First-principles data

Task: estimate the r2SCAN+D3(BJ) result for L21 NbRu2Al (+1.5% equibiaxial strain in (001)).
Answer: density of electronic states g(E) within roughly 0.2 eV on either side of the Fermi level 0.044 states/eV per atom, strain energy 9.877 meV per atom and average of the two in-plane principal stresses (tension taken as positive) 7.209 GPa

Task: estimate the GGA-PBEsol result for intermetallic SrPd2Al (P63/mmc, hexagonal).
Answer: density of electronic states g(E) within roughly 0.2 eV on either side of the Fermi level 0.434 states/eV per atom, VRH shear modulus G 29.36 GPa, modulus of elasticity (Hill average) 75.80 GPa, elastic tensor component C11 128.4 GPa, elastic tensor component C12 54.76 GPa and elastic tensor component C13 34.08 GPa